At the HISS+SOC level, titanium copper silver sulfide (Ti3Cu2AgS8) [R-3m] shows a theoretical band-gap energy of 0.0 eV.
At the optB88-vdW level, a neutral C interstitial in Y3Pd8Cu [Cm] (36-atom cell, from the pure elements) (remark: doubtful: it includes the strain energy of another functional's geometry) shows an E_form of 1.1 eV.
At the N12 level, a Cu2GeS3(1 0 0) slab [Imm2] (9.4 Å film) shows an ionization energy of 5.1 eV.
At the MACE-MPA-0 (machine-learned potential) level, In3Ga3P4Sb2 [Cm] shows a bulk modulus B0 of 59 GPa.
At the PBEsol level, a (1 1 0)-oriented surface of Sc-Pd-Ga compound ScPd6Ga2 [C2/m] (7.7 Å film) shows a γ_surf of 1.6 J/m².
At the r2SCAN+SOC level, V_W^× in hafnium tantalum tungsten carbide (Hf2Ta2WC5) [R-3m] (40-atom cell, from the pure elements) (remark: doubtful: it includes the strain energy of another functional's geometry) shows an E_form of 1.4 eV.
According to AM05, In substituting for Ge (site 3 of 4) in SnGe4Si7 [Cm] (1 in 12) has a theoretical HOMO-LUMO gap of 0.000 eV.
At the PET-OMAD-S (machine-learned potential) level, the Ta-Ti-V-W compound TaTiV3W [R3m] shows an alloy formation enthalpy from the R-3m parent compounds Ta2V3W and Ti2V3W of 1.101 meV per atom.
According to r2SCAN, a (100) film of PtPdZn4 (about 8 Å thick (on the ordered crystal's own axes)) has a N(E) within ~0.2 eV of EF of 0.295 states/eV per atom.
According to r2SCAN, the (100) surface of MgLa2P2 [P4/mbm] (11.5 Å film) has a N(E) within ~0.2 eV of EF of 0.353 states/eV per atom.
At the mBEEF level, a (1 0 0)-oriented surface of Hf-Al compound Hf3Al2 [P42/mnm] (15.0 Å film) (remark: doubtful: it includes the strain energy of another functional's geometry) shows a γ_surf of 2.0 J/m².
At the r2SCAN level, Al substituting for Si (next to 2 Ge and 8 W) in W10GeSi5 [C2] (1 in 10) shows a substitutional energy of 0.1 eV.
According to PBEsol, V_In^× (site 1 of 5) in In-Ga-Sn compound In12GaSn3 [P4/mmm] (32-atom cell, from the pure elements) (remark: doubtful) has an E_form of 0.3 eV.
According to SG4, V_Sb^× (5-fold site) in lanthanum iridium rhodium antimonide (LaIrRhSb2) [P4/nmm] (30-atom cell, from the pure elements) (remark: doubtful: it includes the strain energy of another functional's geometry) has an E_form of 4.6 eV.
According to PBEsol, Mo substituting for Ti (site 1 of 2) in HfTi5Nb2N8 [I4/mmm] (1 in 10) has a substitutional energy of 3.0 eV.
According to r2SCAN, a (1 1 0)-oriented surface of cesium potassium silver antimonide (CsKAgSb) [Ama2] (12.8 Å film) has a γ_surf of 0.5 J/m².
At the r2SCAN level, LaY5As5P [Cm] shows a N(E) within ~0.4 eV of EF of 0.086 states/eV per atom and an alloy formation enthalpy from the C2/m parent compounds LaY5As6 and LaY5P6 of 1.931 meV per atom.
According to r2SCAN, Ir2Pd2Co3NiSi4 [Fmm2] has an average volume per atom of 12 A^3/atom.
According to MACE-MPA-0 (machine-learned potential), the (100) surface of Cs4RhO4 [I4/m] (17.2 Å film) (remark: not the ground state) has a γ_surf of 0.3 J/m².
According to rev-vdW-DF2, Ga5Al3Se5S3 [P3m1] has a heat of formation of -0.7 eV/atom.
According to PBEsol, a (1 0 1)-oriented surface of Rh-Pd compound RhPd5 [P4/mmm] (8.0 Å film) has a γ_surf of 2.1 J/m².
At the OFR2 level, Sb_In in Ni-In compound Ni3In [P63/mmc] (1 in 6) (remark: doubtful) shows a total spin magnetic moment of the cell of 1.667 Bohr magnetons.
According to r2SCAN+rVV10, Hf4Zr2C3O2 [C2] has a N(E) within ~0.4 eV of EF of 0.271 states/eV per atom.
At the r2SCAN level, Ge_Si in BaSiP2O8 [C2/m] (1 in 4) shows a cell parameter a of 7.925 Å, a b of 5.003 Å, a lattice constant c of 7.679 Å, a doped-site bond distance d_avg, averaged over the 6 nearest neighbours of 1.860 Å and a per-atom volume change ΔV/V0 of 1.113 %.